Computed values

tetragonal HfSiO₄ (I4₁/amd, no. 141), (v_{O} + Hᵢ) complex, charge -2, C1 symmetry, local vibrational mode: the only one by DFT-r2SCAN => fraction of the mode's kinetic energy localized on the defect's H atom 0.99, angle between the c axis and the displacement of the defect H atom 75 degrees
cobalt interstitial in amorphous SrTiO₃, averaged over the lowest-energy site in each cell by PBEsol on r2SCAN geometries (remark: not checked against measurements; a learned potential made the glass) => (3+/2+) defect level above the top of the valence band 0.93 eV, (2+/+) defect level above the top of the valence band 1.88 eV, (+/0) defect level above the top of the valence band 2.39 eV
short-circuited Rh(111)/Hf₀.₅Zr₀.₅O₂(111)/Rh(111) capacitor with the film in the ferroelectric Pca2_1 phase, 6 cation planes thick, ordered alloy, fcc Rh strained to fit the film, abrupt single-domain model, polarization counted from cubic fluorite, with 1/2 O added for each outermost cation at its top interface, polarized away from the top interface, planes counted from the interface that the polarization points away from by r2SCAN+rVV10 (remark: not checked against measurements) => DOS at the Fermi level in cation layer 1 0.022 per eV per cation, DOS at the Fermi level in cation layer 2 0.0013 per eV per cation, DOS at the Fermi level in cation layer 3 8.5e-05 per eV per cation, DOS at the Fermi level in cation layer 4 0.00018 per eV per cation, DOS at the Fermi level in cation layer 5 0.0040 per eV per cation, DOS at the Fermi level in cation layer 6 0.070 per eV per cation
amorphous oxide of In and Ga in the atomic ratio 1:5, pristine structure from quench run 3 by r2SCAN ΔSCF (remark: such values missed their lab check; a learned potential made the glass) => Δ[EB(O 1s) − EB(In 3d)] (mean binding energies, relative to crystalline In₂O₃) 0.42 eV, shift of the average ΔBE (O 1s − Ga 2p) from its value in crystalline β-Ga₂O₃ -0.10 eV
cubic Ge (Fd3̄m, no. 227), Bi substituting for Ge at an undissociated screw dislocation, Burgers vector 1/2⟨110⟩, line along ⟨110⟩, core structure: glide set, reconstructed with a double period, one defect per 16.1 Å of line by DFT-r2SCAN => distance between bismuth and its closest atom in the bulk, charge +1 2.70 angstrom, net charge on the bismuth atom from Löwdin population analysis, for the bulk defect with total charge +1 0.35 e
the reaction Co(Me-amd)2* → Co(CH3NC(CH3)NCH2)(Me-amd)* + H* on Co/Si-terminated CoSi(100) precovered with 10.2 H per nm², 1.56 nm² cell, Me-amd: N,N'-dimethylacetamidinate by optB88-vdW//rev-vdW-DF2 (remark: the same calculation in rev-vdW-DF2 missed its lab check on clean surfaces' barriers; the barrier may be far too high, as the path may not begin at the reactant's lowest pose; the clean surface was searched harder than the layer; it binds differently on the clean surface) => change in transition-state energy from the clean surface, with both energies relative to the gas 2.89 eV
Si₂H₆* → SiH₃SiH₂* + H*, Ru(101̄5), 2.4 Me-amd nm⁻² precoverage, 1.69 nm² cell, Me-amd: N,N'-dimethylacetamidinate by optB88-vdW//rev-vdW-DF2 (remark: not checked against measurements; an adsorbate has partly split; an adsorbed state may be short-lived; it may split as it lands) => energy change of the surface reaction, each species adsorbed on its own -0.55 eV
monoclinic ZrO₂, Mo_{Zr}, charge +1, spin 1/2, about C1 symmetry, nucleus: Zr with 7 O at 2.03 to 2.28 Å, 3.32 Å from the atom with the most spin by r2SCAN on HSE06 geometries (remark: hardly checked against measurements for such a metal; the isotropic part lacks core polarization; in a test radical the isotropic part was over 25% off the all-electron value) => ⁹¹Zr anisotropic hyperfine coupling constant b (A∥ = a + 2b) -0.57 MHz
initially bare Si(111), with adatoms and rest atoms (2×2), after adsorbing 3.9 I per nm², reaction HI(g) → I(surface) + 1/2 H2(g), 1.53 nm² cell by HSE06//r2SCAN+rVV10 (remark: r2SCAN+rVV10 missed its lab check on metals; a rebuilt layer, which a real surface needn't reach) => average ΔE of reaction over the coverage range from zero to the present coverage -1.82 eV
monoclinic HfO₂ (P2₁/c, no. 14), (Lu_{Hf} + Sc_{Hf}) complex, charge -1, spin 1/2, about C1 symmetry, nucleus: O with 2 Hf at 2.00 to 2.09 Å and 1 Lu at 2.14 Å, 2.88 Å from the atom with the most spin by r2SCAN on HSE06 geometries (remark: this charge is never the stable one) => eQV_zz/h at the ¹⁷O nucleus 1.13 MHz, local spin population from Voronoi analysis 0.033 electrons
amorphous In-Ga oxide (In:Ga = 1:1), O atom (bonded to 2 In and 1 Ga at 1.83 to 2.14 Å), defect-free, quenched sample 6 by HSE06 on r2SCAN geometries (remark: such values missed their lab check; a learned potential made the glass) => C_Q(¹⁷O) 4.54 MHz
In-Ga-Zn oxide (amorphous, 2:3:1 metal atomic ratio), Ga atom (bonded to 4 O; 3.11 Å from the defect) at interstitial H (charge -1; as H on metal; nearest metals In at 1.7 Å, In at 3.0 Å, Ga at 3.1 Å, Ga at 3.3 Å and Ga at 3.6 Å) by LAK on r2SCAN geometries (remark: such values missed their lab check; a learned potential made the glass; usually not the lowest form at this charge) => gallium-71 quadrupolar coupling C_Q 14.2 MHz
the aqueous cleavage of the Si-O bond of SiF3-OSiH3 (a cluster model of SiO2) by OH⁻, 6 further explicit waters, etchant at 1 mol/L, associative path by ωB97M-V/SMD//B3LYP-D4 (remark: this method missed its lab check; in ωB97M-V/SMD it lies below a neighboring minimum, so is no barrier from that side) => free energy at 25 °C of the third activated complex (2 hydrogen transfers) with the separated reactants taken as zero -29.8 kJ/mol, Gibbs free energy of the fourth transition state (H transfer) relative to the separated reactants at 25 °C -35.0 kJ/mol
bare AlN(10-10), C atom (bonded to 2 H, C and Ga; one of 2 alike) of intact adsorbed GaEt3, coverage 1.08 per nm² by PBEsol ΔSCF on r2SCAN+rVV10 geometries (remark: not checked against measurements; at best metastable, as a reacted form is lower) => C 1s chemical shift relative to C bonded to 2 H, C and Ga in gas-phase Ga(C2H5)3 -0.68 eV
the aqueous cleavage of the Mo-O bond of MoO2(OH)-OMoO2OH (a cluster model of MoO3) by H3PO4, 4 further explicit waters, etchant at 1 mol/L, a path on which the metal first binds the new group by PBE0-D3(BJ)/SMD//B3LYP-D4 (remark: this method missed its lab check; the change with temperature is unreliable; the metal has fewer neighbors than in many solids, so may react far more easily than its film; the metal may hold too few waters; ωB97M-V's barriers on metals are below measured ones; forms with a further bridge, which can be much lower, were left out) => log10 of the pseudo-first-order Eyring rate constant per bond in s⁻¹ at 80 °C and 1 mol/L etchant 7.1, log10 of the pseudo-first-order Eyring rate constant per bond in s⁻¹ at 160 °C and 1 mol/L etchant 6.9
β-Si₃N₄(0001) (NH₂: 6.0 nm⁻², NH: 6.0 nm⁻²), etch step (*N)2(*NH)SiH + HCl(g) → (*N)2(*NH)SiCl + H2(g) (HCl replacing H), computational cell spanning 1.50 nm² in the surface plane by transition-state theory on HSE06-D3(BJ)//r2SCAN+rVV10 with a ωB97M-V cluster correction (remark: r2SCAN+rVV10 missed its lab check on barriers; a higher saddle may lie on the way; a proton is already shared or passed in the adsorbed state) => log10 of the forward rate constant (s⁻¹) at 25 °C, starting from the adsorbed reactant -18.8, log10 of the forward rate constant (s⁻¹) at 250 °C, starting from the adsorbed reactant -4.9, log10 of the forward rate constant (s⁻¹) at 600 °C, starting from the adsorbed reactant 2.6
Ni substituting for Co at the Σ5 (310)[001] symmetric tilt grain boundary in fluorite CoSi2, one solute atom per 0.89 nm² by DFT-PBEsol (remark: not checked against measurements; the fracture surfaces are metastable) => change in Griffith work of interfacial separation per solute atom (Rice-Wang, negative if embrittling), solute at the energetically preferred site on either fracture surface -0.26 eV
amorphous In-Ga-Zn oxide (In:Ga:Zn = 1:3:2), Zn atom (bonded to 4 O; 2.59 Å from the defect) at an O vacancy (charge 0; the missing O was bonded to 3 Ga; nearest metals Ga at 1.6 Å, Ga at 2.5 Å, Zn at 2.6 Å, Ga at 2.6 Å and Ga at 3.3 Å) by DFT-r2SCAN (remark: not checked against measurements; a learned potential made the glass; with the core hole its sign may differ) => Zn 1s BE shift (initial state only) vs. mean Zn BE of the defect-free film -0.02 eV, Zn 1s BE shift (initial state only, same atom, defective minus pristine) 0.39 eV
slab model of the orthorhombic Pca21 ZrO₂ (010) surface (free-standing, 6 cation layers), 2×1 surface cell, polar axis c, bare, 1 Al on the Zr sublattice and 1 interstitial H per 54 Å² cell, dopants one cation layer beneath the surface by r2SCAN on r2SCAN+rVV10 geometries (remark: not checked against measurements) => reaction energy for Al doping that consumes corundum and H₂O and yields monoclinic ZrO₂ -0.384 eV per Al, change in vacuum-level discontinuity on dopant incorporation (surface near the dopants minus remote surface) -0.17 eV
extra O atom at an interstitial site near the amorphous HfO₂/amorphous InGa₃Zn₂O₈ interface, 0.0 Å into the amorphous HfO2 from interface 2, bonded to 2 O at charge +2, bonded to 2 Hf + 1 In + 1 Zn at charge -2, Fermi level at the VBM of amorphous InGa3Zn2O8, against O2 molecules by HISS (remark: one site in one model; includes a wider rearrangement of the stack; the defect moves or rebonds away from this site; not converged with the cell's size; not checked against measurements) => E^f (q = -1) 3.03 eV, E^f (q = -2) 5.10 eV
amorphous SiO2 with 2.1 OSiMe3 and 2.1 OH per nm², etch step (*O)3Si(OSi(CH3)3) + H2O(g) → (*O)2Si(OH)(OSi(CH3)3) + *OH (H2O breaking the Si-O back bond), at the Si that starts bonded to O at 1.59, O at 1.61, O at 1.65 and O at 1.65 Å, whose 1.65 Å bond breaks, 1.45 nm² cell by RPBE//r2SCAN+rVV10 (remark: not checked against measurements; one patch of a glass that a learned potential made; one site of one small amorphous model) => ΔE_ads prior to reaction (< 0 when bound) -0.04 eV, reaction energy from separated reactants to product -1.21 eV, net energy change from non-interacting reactants to product at the preferred site among those tested -1.17 eV
HfZrO4 (Pc), Ti on Hf's site next to interstitial H, polar orthorhombic phase, Hf and Zr in alternate (001) planes, charge 0, spin 1/2, about C1 symmetry, nucleus: Zr with 7 O at 2.04 to 2.26 Å, 3.33 Å from the atom with the most spin by DD-PBE0 on HSE06 geometries (remark: hardly checked against measurements for such a metal; the isotropic part lacks core polarization) => ⁹¹Zr anisotropic hyperfine coupling constant b (A∥ = a + 2b) 0.20 MHz
zinc blende GaN with Sr on 25% of the cation sites and Ti on 25% of the cation sites, stress-free, one quasi-random Ga24Sr12Ti12N48 cell by DFT-r2SCAN (remark: not checked against measurements) => relative energy with respect to the wurtzite phase 132.3 meV per formula unit
V_O in a-In-Si-O (In:Si = 5:1), site mean by DFT-r2SCAN (remark: a learned potential made the glass; probably too shallow; leaves out levels buried in the valence band, so may be too shallow; some of its traps are shallow in r2SCAN, and may ionise in a larger cell) => filled KS defect level referenced to the conduction-band minimum, charge 0 -0.69 eV